DFT results

Re$_{3}$As$_{2}$S$_{3}$ (P$\bar{6}$2m, No. 189), neutral Re vacancy defect, periodic cell with 24 atoms | DFT (PBEsol) | mean outward displacement of first-shell atoms from the defect site 0.016 Å | maximum host-atom displacement Δr$_{max}$ 0.106 Å